Formula; Symmetry; System; Method; Result; expt.
hexagonal YAgGe; P-62m, no. 189; -; DFT (PBE); "ρ_calc 7.12 g cm⁻³; E_hull (compound itself excluded from the hull) -77 meV per atom; cohesive energy 4.16 eV/atom; density of states at the Fermi level 0.13 per eV per atom"; -
orthorhombic CsCaBi; Pnma, no. 62; -; DFT (r2SCAN); ΔHf -0.85 eV/atom; -
orthorhombic KNi₄Se₂; Cmmm, no. 65; -; r2SCAN+rVV10; volume 16.6 Å³ per atom; -
cubic Ba₄Fe₃TiO₁₂; Im-3, no. 204; -; r2SCAN+U; ΔHf -2.46 eV/atom; -
CsNi4F12; R3; transition: Curie; r2SCAN+U fit to orders, Monte Carlo; Curie temperature from energy mapping 163 K; -
rhombohedral Ca₄PbO₅; R-3m, no. 166; ISPIN = 1; r2SCAN+rVV10; "ρ_calc 5.17 g cm⁻³; cohesive energy 5.44 eV/atom"; -
orthorhombic CsYMgTe₃; Cmcm, no. 63; -; HSE06 under pressure (with r2SCAN+rVV10's cells and pressures); change in the lowest direct HSE06 energy gap per unit volumetric strain 1.44 eV; -
tetragonal Cs₂MgHg₂Te₄; I-42d, no. 122; -; DFT (PBE); calculated direct band gap 1.74 eV; -
MgAg3Al2; Immm; -; DFT (r2SCAN); "shear modulus μ 32 GPa; elastic modulus (E) 87 GPa"; -
monoclinic PdCl₂; C2/m, no. 12; -; DFT (r2SCAN); ΔHf -0.64 eV/atom; PdCl2 (orthorhombic, Pnnm): formation enthalpy -41.39 kcal/mol (298 K)
trigonal Co₁₇VO₂₄; P-3m1, no. 164; -; a learned potential, quasi-harmonic to first order, on a structure that the potential relaxed and DFT didn't; "average linear thermal expansion coefficient at room temperature (machine-learning potential) 4.3 ppm/°C; mean linear thermal expansion coefficient from 300 to 1000 K predicted by a machine-learning potential 5.9 ppm/°C; Grüneisen parameter γ at room temperature (MLIP) 0.92; thermal pressure coefficient αK_T at room temperature (MLIP) 2.81 MPa/K; lattice thermal expansion coefficient (1/a)(da/dT) at room temperature with an ML potential 4.9 ppm/°C; αb (300 K, MLIP) 4.9 ppm/°C"; -
tetragonal Ca₃Br₂F₄; I4/mmm, no. 139; -; hybrid DFT (HSE06); calculated bandgap energy 6.31 eV; -
trigonal Ti₆Nb₂N; P-3m1, no. 164; -; DFT (r2SCAN); "ρ_calc 5.59 g cm⁻³; E_hull (compound itself excluded from the hull) 72 meV per atom; cohesive energy 5.50 eV/atom; density of states at the Fermi level 1.10 per eV per atom"; -
hexagonal BaAuAs; P6₃/mmc, no. 194; -; DFT (r2SCAN); bulk elastic modulus 58 GPa; -
orthorhombic Ba₃Zr₂O₅(O₂)₂; Cmce, no. 64; -; r2SCAN+rVV10; ΔHf -3.00 eV/atom; -
orthorhombic Cd₃BeS₄; Cmcm, no. 63; -; r2SCAN+rVV10; net spin moment 0.00 μB per atom; -